DFT results

NH2 on the Al/Ni-terminated (110) surface of NiAl at an initial NH coverage of 6.4 nm⁻², 0.94 nm² cell by rev-vdW-DF2 => minimum adsorbate–surface N–Al distance 1.92 Å, minimum adsorbate–surface N–Ni distance 2.06 Å, intra-adsorbate N–H bond length 1.02 Å